Calculated properties

The (31-1) surface of Co5Ir2 [C2/m] was studied in r²SCAN, where its adsorption energy E_ads of H at the r2SCAN level equals -0.654 eV.